Computed values

With rev-vdW-DF2, we obtain for the surface reaction CH2CHCCH* + O* ⟶ CHCHCCH* + OH* on the Ru(10-15) slab (remark: this method missed its lab check) an activation barrier from the separately adsorbed reactants of 1.45 eV.